DFT results

Formula	System	Method	Remark	Solute segregation energy to the energetically preferred site from a substitutional site in bulk WSi2 (negative if bound) [eV]
W-site Al at the symmetric tilt grain boundary with (112) boundary plane and [1-10] tilt axis in C11b WSi2	one solute atom per 0.82 nm²	r²SCAN	not checked against measurements	-1.36